Computed values

## PtSnSrZn2 (space group No. 44)
r²SCAN results
small-sphere absorption in water over the 400–700 nm range: 24 μm²/μm³
small-sphere absorption in water over the 700–1350 nm range: 4.6 μm²/μm³

## Ca8In2Pd (space group No. 12)
r²SCAN results
small-sphere absorption in water over the 400–700 nm range: 34 μm²/μm³
small-sphere absorption in water over the 700–1350 nm range: 6.4 μm²/μm³

## Sc5Ir4Cu (space group P4/mmm)
r²SCAN results
small-sphere absorption in water over the 400–700 nm range: 23 μm²/μm³
small-sphere absorption in water over the 700–1350 nm range: 3.7 μm²/μm³

## Ga2NiPtSr (space group No. 129)
r²SCAN results
small-sphere absorption in water over the 400–700 nm range: 26 μm²/μm³
small-sphere absorption in water over the 700–1350 nm range: 4.9 μm²/μm³